First-principles data

| Crystal | Space group | System | Functional | Remark | ΔE vs. ferromagnetic start [meV per Cr atom] |
|---|---|---|---|---|---|
| LaCrCl₂F₄ | I4/mmm, #139 | antiferromagnetic order between adjacent (001) planes | PBE0 | doubtful: it includes the strain energy of another functional's geometry | -1.23 |
| CrHfF₆ | I4/mmm, #139 | antiferromagnetic order between adjacent (101) planes | HSEsol | doubtful: it includes the strain energy of another functional's geometry | -2.65 |
| CrPtF₆ | P1̄, #2 | antiferromagnetic order between adjacent (100) planes | r²SCAN | doubtful: it includes the strain energy of another functional's geometry | 4.24 |
| Cr2Pd3Pt3 | Fmmm | no spin | N12 | doubtful: it includes the strain energy of another functional's geometry | 627.8 |